Simulation summary

β-Si₃N₄(0001) with a mixed termination of Si-H at 6.0 nm⁻² and NH at 6.0 nm⁻², reaction N-H* + Hf(NMe2)4 → N-Hf(NMe2)3* + HNMe2 (Hf(NMe2)4 = tetrakis(dimethylamido)hafnium), supercell area of 1.50 nm² by r²SCAN+rVV10 (remark: not checked against measurements) -> overall reaction energy, separated reactants to separated products -0.30 eV, reaction energy from the separated reactants to the separated products, with the surface annealed -0.64 eV
pristine Ru(0001), tricarbonyl(trimethylenemethane)ruthenium adsorbed on a full inhibitor layer of pinacolborane (bound by HBpin → BC6H12O2* + ½ H2; 2.5 per nm²), less one molecule per cell,, supercell area of 1.57 nm² by r²SCAN+rVV10 (remark: not checked against measurements) -> energy of molecular adsorption, with negative values meaning bound -4.09 eV
amorphous HfO2 with 6.7 OH per nm², reaction C4H11O3Si* + H2O → Si(nBu)(OH)3 + OH* at a full inhibitor layer of butyltrihydroxysilane (bound by Si(nBu)(OH)3 + OH* → SiC4H11O3* + H2O; 4.2 per nm²), 1.19 nm² cell by r²SCAN+rVV10 (remark: this method missed its lab check on layers' densities and losses; a higher saddle may lie on the way; a lower path may exist; one patch of a glass that a learned potential made; the reference surface relaxed to a lower form) -> ETS − EIS, with the adsorbed state as initial state (IS) 1.10 eV, transition-state energy relative to the separated reactants 0.22 eV
model Ru native oxide: disordered RuO₂ overlayer on Ru(0001), 3.8 OH per nm², reaction HfCp2Cl2 → Hf(C5H5)2Cl* + Cl* (HfCp2Cl2 = dichlorobis(cyclopentadienyl)hafnium), supercell area of 1.57 nm² by rev-vdW-DF2//r²SCAN+rVV10 (remark: not checked against measurements; its electronic state is in doubt; one patch of a glass that a learned potential made) -> E(adsorbed products) − E(separated reactants) -1.28 eV
pristine Cu(111), reaction HfCp(OMe)3 → Hf(OMe)3* + C5H5* (HfCp(OMe)3 = (cyclopentadienyl)trimethoxohafnium), 0.88 nm² supercell, gas pressure 10 Pa by transition-state theory on optB88-vdW//r²SCAN+rVV10 (remark: r2SCAN+rVV10 missed its lab check on sticking probabilities; crowded by its periodic images; the product can fall back, so it assumes a further step that takes 1 s) -> log10 of the net turnover frequency in s⁻¹ at 150 °C, neglecting competing reactions -1.3, log10 of the net turnover frequency in s⁻¹ at 250 °C, neglecting competing reactions -1.9, log10 of the net turnover frequency in s⁻¹ at 350 °C, neglecting competing reactions -3.3, log10 of the net turnover frequency in s⁻¹ at 450 °C, neglecting competing reactions -4.6
pristine Mo(110), reaction C5H9O* + H2 → C5H10O + H* at a full inhibitor layer of pivalic acid (bound by tBuCOOH → C5H9O* + O* + ½ H2; 2.6 per nm²), supercell area of 1.54 nm² by r²SCAN+rVV10 -> dTS(H–C) of the bond formed in the reaction 1.47 Å, transition-state distance of the cleaved H-H bond 2.25 Å, C-Mo interatomic distance at the TS geometry (min. of 3 bonds broken in the reaction) 2.25 Å, longest carbon–molybdenum distance in the transition state among the 3 such bonds broken in the reaction 2.49 Å, O-Mo interatomic distance at the TS geometry (min. of 3 bonds broken in the reaction) 2.19 Å, longest oxygen–molybdenum distance in the transition state among the 3 such bonds broken in the reaction 2.32 Å
pristine TiN(100), reaction [C7H6O]* + Ru(tmm)(CO)3 → [C7H6O]Ru(tmm)(CO)2* + CO (Ru(tmm)(CO)3 = tricarbonyl(trimethylenemethane)ruthenium) at a full inhibitor layer of benzaldehyde (bound by benzaldehyde → benzaldehyde*; 2.2 per nm²), 1.78 nm² supercell, gas pressure 10 Pa by transition-state theory on optB88-vdW//r²SCAN+rVV10 (remark: not checked against measurements; a higher saddle may lie on the way; an unconfirmed saddle; its electronic state is in doubt; other bonds change too; with estimated vibrations) -> log10(k_rev/s⁻¹) at 250 °C 8.3
a-SiO₂ (4.1 OH/nm²), reaction O-H* + SiHCl3 → O-SiHCl2* + HCl, 1.45 nm² supercell, gas pressure 10 Pa by transition-state theory on optB88-vdW//r²SCAN+rVV10 (remark: r2SCAN+rVV10 missed its lab check on sticking probabilities; a lower path may exist; one patch of a glass that a learned potential made; the adsorbed and transition states count from slightly different forms of the surface; the reference surface relaxed to a lower form; the slab has a lower form) -> Ea(from adsorbed state, 250 °C) in the Arrhenius rate law 0.96 eV, log10 of the surface reaction rate constant relative to the adsorbed state, k in s⁻¹, T = 250 °C 1.8
pristine Pt(111), tetrakis(dimethylamido)hafnium adsorbed on a full inhibitor layer of butylphosphonic acid (bound by BuPO3H2 → PC4H10O3* + ½ H2; 4.8 per nm²), supercell area of 1.67 nm² by transition-state theory on r²SCAN+rVV10 (remark: not checked against measurements; with estimated vibrations) -> Arrhenius desorption activation energy of the intact molecule at 250 °C 1.21 eV, log10(A_des / s⁻¹) for molecular desorption at 250 °C 23.0, log10(k_des/s⁻¹) for molecular desorption at 150 °C 8.5, log10(k_des/s⁻¹) for molecular desorption at 250 °C 11.3
a-Al₂O₃ (7.2 OH/nm²), reaction C10H23OSi* + H2 → C10H24OSi + H* at a full inhibitor layer of (dimethylamino)dimethyl(octyl)silane (bound by SiMe2(nOct)(NMe2) + H* → SiC10H23* + C2H7N; 2.7 per nm²), supercell area of 1.11 nm² by optB88-vdW//r²SCAN+rVV10 (remark: r2SCAN+rVV10 missed its lab check on layers' densities and losses; crowded by its periodic images; includes a surface proton's move; one patch of a glass that a learned potential made; the slab has a lower form) -> ETS − EIS, with the adsorbed state as initial state (IS) 1.87 eV
clean distorted cubic-phase TaN(100), reaction BuSH → SH* + C4H9* (BuSH = butanethiol), supercell area of 1.54 nm² by optB88-vdW//r²SCAN+rVV10 (remark: not checked against measurements; a structure isn't fully relaxed; its electronic state is in doubt; the ideal slab's distortion is peculiar to this cell) -> ΔE_rxn (separated reactants → adsorbed products, surface annealed) -2.75 eV
hydroxylated wurtzite ZnO(0001), with 5.6 bridging OH per nm², reaction O-H* + HfCl4 → O-HfCl3* + HCl at a full inhibitor layer of aniline (bound by aniline + OH* → C6H6N* + H2O; 4.9 per nm²), less one molecule per cell,, 1.44 nm² cell by rev-vdW-DF2//r²SCAN+rVV10 (remark: not checked against measurements; from a constrained structure, not a true saddle; the polar slab has an unscreened field; the reference layer relaxed to a lower form; the true top may be higher) -> transition-state energy relative to the separated reactants 1.00 eV, ETS − EIS, with the adsorbed state as initial state (IS) 1.47 eV, ETS(inhibited) − ETS(uninhibited), each at its best site 3.40 eV